Simulation summary

With TASK, we obtain for an O vacancy with 2 La substituting for 2 neighboring Hf near the a-HfO2/a-SiO2 interface (2.7 Å into the a-HfO2 from interface 1) (remark: one site in one model; the glass itself may hold the carrier; includes a wider rearrangement of the stack; involves a charge at which the stack's own anions bond to each other; the same calculation in HSE06 missed its lab check) a (+2/0) charge transition level above the VBM of amorphous HfO2 of 0.49 eV.
With hybrid DFT (HSE06), we obtain for oxygen vacancy (V_O) close to the interface between amorphous HfO2 and amorphous Al2O3 (5.0 Å deep in the a-Al2O3 layer measured from interface 1, bonded to 3 Al) (remark: one site in one model; a metastable level; includes a wider rearrangement of the stack; not converged with the cell's size; an unsure charge correction; this method missed its lab check) a (+1/0) charge transition level above the VBM of amorphous HfO2 of 3.24 eV, a trap level (+1/0) below EC of a-HfO2 of 2.32 eV, a (+1/0) charge transition level above the VBM of amorphous Al2O3 of 3.20 eV and a trap level (+1/0) below EC of a-Al2O3 of 2.24 eV.